Simulation summary

With r2SCAN, we obtain for PtRh9V2 in P4/mmm a ħω_p (intraband, unscreened) of 4.80 eV, an unscreened plasma energy (minimum over polarisation directions) of 4.01 eV, a first (lowest) plasmon energy of 9.31 eV, a Q_LSP (−ε′/ε″) at 633 nm of 0.59, a solar absorptance at zero transmittance of 23 % and a T_lum (film thickness 10 nm) of 8 %.

With r2SCAN, we obtain for PdSc3Sn3 in C2/m a ħω_p (intraband, unscreened) of 2.43 eV, an unscreened plasma energy (minimum over polarisation directions) of 2.15 eV, a first (lowest) plasmon energy of 13.87 eV, a solar absorptance at zero transmittance of 49 %, a T_lum (film thickness 10 nm) of 30 % and an energy width ΔE of the hyperbolic window of 0.00 eV.

Calculations on AgAu3Sb4Sr2 in P-4m2 with r²SCAN+rVV10 yield a ħω_p (intraband, unscreened) of 4.11 eV, an unscreened plasma energy (minimum over polarisation directions) of 2.43 eV, a first (lowest) plasmon energy of 12.13 eV, a solar absorptance at zero transmittance of 49 %, a T_lum (film thickness 10 nm) of 27 % and an energy width ΔE of the hyperbolic window of 0.14 eV.

Calculations on L12 NbRu3 with r2SCAN yield a ħω_p (intraband, unscreened) of 8.07 eV, a first (lowest) plasmon energy of 10.27 eV, a Q_LSP (−ε′/ε″) at 633 nm of 0.02, a solar absorptance at zero transmittance of 28 %, a T_lum (film thickness 10 nm) of 12 % and a ⟨ε2^inter⟩ (800–2500 nm) of 52.

With r2SCAN, we obtain for GaNi8Y3 in R3m a ħω_p (intraband, unscreened) of 2.63 eV, an unscreened plasma energy (minimum over polarisation directions) of 2.37 eV, a first (lowest) plasmon energy of 13.77 eV, a Q_LSP (−ε′/ε″) at 633 nm of 0.15, a solar absorptance at zero transmittance of 40 % and a T_lum (film thickness 10 nm) of 23 %.

Calculations on B2Co2Hf in I4/mmm with r2SCAN yield a ħω_p (intraband, unscreened) of 5.87 eV, an unscreened plasma energy (minimum over polarisation directions) of 4.80 eV, a first (lowest) plasmon energy of 20.27 eV, a solar absorptance at zero transmittance of 40 %, a T_lum (film thickness 10 nm) of 21 % and an energy width ΔE of the hyperbolic window of 0.00 eV.

Calculations on IrNb2Ti in Ama2 with r2SCAN yield a ħω_p (intraband, unscreened) of 4.07 eV, an unscreened plasma energy (minimum over polarisation directions) of 3.91 eV, a first (lowest) plasmon energy of 13.55 eV, a Q_LSP (−ε′/ε″) at 633 nm of 0.16, a solar absorptance at zero transmittance of 35 % and a T_lum (film thickness 10 nm) of 12 %.

With r2SCAN, we obtain for BaPt2Zn in R-3m a ħω_p (intraband, unscreened) of 5.19 eV, an unscreened plasma energy (minimum over polarisation directions) of 2.48 eV, a first (lowest) plasmon energy of 6.22 eV, a Q_LSP (−ε′/ε″) at 633 nm of 0.07, a solar absorptance at zero transmittance of 47 % and a T_lum (film thickness 10 nm) of 41 %.

Calculations on CaIn7 in Fm-3m with r2SCAN yield a ħω_p (intraband, unscreened) of 7.52 eV, a first (lowest) plasmon energy of 11.25 eV, a Q_LSP (−ε′/ε″) at 633 nm of 2.4, a solar absorptance at zero transmittance of 12 %, a T_lum (film thickness 10 nm) of 19 % and a ⟨ε2^inter⟩ (800–2500 nm) of 76.

With r2SCAN, we obtain for C2ReSm2 in Pnma a ħω_p (intraband, unscreened) of 2.42 eV, an unscreened plasma energy (minimum over polarisation directions) of 2.05 eV, a first (lowest) plasmon energy of 15.86 eV, a solar absorptance at zero transmittance of 53 %, a T_lum (film thickness 10 nm) of 31 % and an energy width ΔE of the hyperbolic window of 0.00 eV.

With r²SCAN+rVV10, we obtain for Ba4AsI2Cl in P2/m a ħω_p (intraband, unscreened) of 3.00 eV, an unscreened plasma energy (minimum over polarisation directions) of 2.77 eV, a first (lowest) plasmon energy of 1.66 eV, a transparency bandwidth above the plasmon resonance of 0.60 eV, a solar absorptance at zero transmittance of 62 % and a T_lum (film thickness 10 nm) of 83 %.

Calculations on AgAu7In2Sb2 in C2/m with r2SCAN yield a ħω_p (intraband, unscreened) of 5.53 eV, an unscreened plasma energy (minimum over polarisation directions) of 3.73 eV, a Q_LSP (−ε′/ε″) at 633 nm of 1.5, a solar absorptance at zero transmittance of 21 %, a T_lum (film thickness 10 nm) of 27 % and an energy width ΔE of the hyperbolic window of 0.00 eV.